At the DFT (r2SCAN) level, MgCN2 (magnesium cyanamide) (Pnma) shows a shear modulus of 54.6 GPa, a Young's modulus of 136 GPa, a Poisson ratio of 0.25, a density of 2.53 g/cm³, a hydrostatic bulk modulus of 89.4 GPa and a universal anisotropy index of 0.30.
According to r2SCAN+U, Na3VF6 (P21/c) has a shear modulus of 26.3 GPa, a Young's modulus of 67.7 GPa, a Poisson ratio of 0.29, a density of 3.15 g/cm³, a hydrostatic bulk modulus of 52.3 GPa and a universal anisotropy index of 0.29. In experiments on it, the density is 3.09 g/cm³ (cryolite, powder).
At the DFT (r2SCAN) level, Mo3Zn3N (molybdenum zinc nitride) (Fd-3m) shows a shear modulus of 124 GPa, a Young's modulus of 316 GPa, a Poisson ratio of 0.27, a density of 9.28 g/cm³, a hydrostatic bulk modulus of 233 GPa and a universal anisotropy index of 0.00.
At the DFT (r2SCAN) level, PbNb5Se8 (lead niobium selenide) (C2/m) shows a shear modulus of 34.9 GPa, a Young's modulus of 90.2 GPa, a Poisson ratio of 0.29, a density of 7.31 g/cm³, a hydrostatic bulk modulus of 71.1 GPa and a universal anisotropy index of 0.74.